## aluminum vanadium nitride (AlVN2) (P6_3/mmc)
r2SCAN results
shear modulus: 266 GPa
Young's modulus: 621 GPa

## lithium molybdenum boride (LiMo3B8) (C2/m), (31-2) facet
r2SCAN results
work function: 4.57 eV

## C2Hf4N3Ti2 (C2/m)
PBEsol results
bulk modulus: 228 GPa

## tantalum nickel silicide (TaNi12Si3) (Im-3m)
r2SCAN results
density: 9.30 g/cm³
energy above competing phases: 23 meV/atom
cohesive energy: 5.25 eV/atom
states at Fermi level: 0.28 per eV per atom